First-principles data

1. HfNi4Sn (F-43m): DFT-r2SCAN unit cell dimension a 6.836 Å, ρ 11.06 g cm⁻³, average distance from each atom to its closest neighbor 2.550 Å, shortest Hf nearest-neighbour distance 2.833 Å, maximum first-shell Hf–neighbour separation r_max 2.960 Å
2. CsCl-type CsI (Pm-3m), at 2 GPa: DFT-r2SCAN hole effective mass (harmonic mean over directions) 0.829 m_0, m.p. 1557 K; vs expt.: CsI (Pm-3m) at ambient pressure: melting point = 899 K (ice calorimetry)